Simulation summary

WNbS3Te [P-6m2], -2.4% uniaxial strain along [11-20] / vdW-DF-cx / density of states within about 0.4 eV of the Fermi level 0.380 states/eV per atom